crystal; method; bond dissociation enthalpy, ΔH_298 [kJ mol⁻¹]
the gas-phase reaction SiF3Br → SiF3 + Br; r2SCAN-D4//PBE0-D3(BJ); 404.7